A C atom (in C5H5FeO3; bonded to H, O and 2 C; one of 2 alike) of the adsorbed product of the step O-Fe(C5H5)* + O3 → O-Fe(C5H5O3)* (earlier: FeCp2 binds at O-H and loses Cp as CpH) on α-cristobalite SiO2(101) with 4.9 single silanols per nm² (coverage 0.61 per nm²) was studied in r²SCAN ΔSCF on r²SCAN+rVV10 geometries (remark: not checked against measurements; the product may have lower forms), where its initial-state part of the C 1s shift (relative to C bonded to H, 2 C and Fe in gaseous FeCp2) equals 2.16 eV.

A C atom (in C12H10Co2O6; bonded to 3 H and C; one of 3 alike) of reacted dicobalt hexacarbonyl tert-butylacetylene (rearranged) on bare Al(111) (coverage 0.91 per nm²) was studied in r²SCAN ΔSCF on r²SCAN+rVV10 geometries (remark: not checked against measurements; other products may be lower), where its initial-state part of the C 1s shift (relative to C bonded to 3 H and C in gaseous CCTBA, after adding the adsorbate-free surface's work function) equals -0.19 eV.

Within r²SCAN ΔSCF on r²SCAN+rVV10 geometries, a C atom (bonded to F and 2 C; one of 2 alike) of intact adsorbed hexafluorobutadiene on clean Si0.5Ge0.5(100)-p(2×2) with buckled dimers (surface coverage 0.82 nm⁻²) (remark: not checked against measurements; one random arrangement of the alloy) is found to have an initial-state part of the C 1s shift (relative to C bonded to 2 C and F in gaseous C4F6) of -0.13 eV.

A C atom (in C4H12N2Sb; bonded to 3 H and N; 1.1 Å above the adsorbate-free surface's top heavy atom; one of 3 alike) of the adsorbed product of the step O-H* + Sb(NMe2)3 → O-Sb(NMe2)2* + HNMe2 on hydroxylated (-111) surface of monoclinic HfO2 with 2.3 terminal and 2.3 bridging OH groups per nm² (surface coverage 0.76 nm⁻²) was studied in r²SCAN ΔSCF on r²SCAN+rVV10 geometries (remark: not checked against measurements; the product may have lower forms), where its initial-state part of the C 1s shift (relative to C bonded to 3 H and N in gaseous Sb(NMe2)3) equals 1.08 eV.

Within r²SCAN ΔSCF on r²SCAN+rVV10 geometries, a C atom (in C6H16NSi; bonded to H, N and 2 C; one of 2 alike) of reacted SiH3(NiPr2) (split into C6H16NSi (on Cu and O) and H (on Cu)) on clean (111)-oriented Cu2O surface (surface coverage 0.81 nm⁻²) (remark: not checked against measurements; another termination may be more stable; the surface is metastable, as it has a lower form; includes a rearrangement of the slab; other products may be lower) is found to have an initial-state part of the C 1s shift (relative to C bonded to H, N and 2 C in gaseous SiH3(NiPr2)) of 1.52 eV.

A C atom (bonded to 3 H and C; one of 6 alike) of intact adsorbed W(NtBu)2(NMe2)2 on bare Ir(111) (coverage 0.63 per nm²) was studied in r²SCAN ΔSCF on r²SCAN+rVV10 geometries (remark: not checked against measurements), where its initial-state part of the C 1s shift (relative to C bonded to 3 H and C in gaseous W(NtBu)2(NMe2)2, after adding the adsorbate-free surface's work function) equals 1.75 eV.

Within r²SCAN ΔSCF on r²SCAN+rVV10 geometries, a C atom (bonded to 2 H, N and C; one of 4 alike) of intact adsorbed Zr(NEtMe)4 on clean cubic TaN(100) in a distorted geometry (surface coverage 0.65 nm⁻²) (remark: not checked against measurements; the thin slab distorts; the surface is metastable, as it has a lower form; the slab is probably too thin, so it may be 0.4 eV off) is found to have an initial-state part of the C 1s shift (relative to C bonded to 2 H, N and C in gaseous Zr(NEtMe)4, after adding the adsorbate-free surface's work function) of 1.08 eV.

A C atom (in C3H9Si; bonded to 3 H and Si; one of 2 alike) of the adsorbed product of the step SiMe3(NMe2) → SiMe3* + NMe2* on clean (10-10)-oriented AlN surface (surface coverage 1.08 nm⁻²) was studied in r²SCAN ΔSCF on r²SCAN+rVV10 geometries (remark: not checked against measurements; the product may have lower forms), where its initial-state part of the C 1s shift (relative to C bonded to 3 H and Si in gaseous SiMe3(NMe2)) equals 0.26 eV.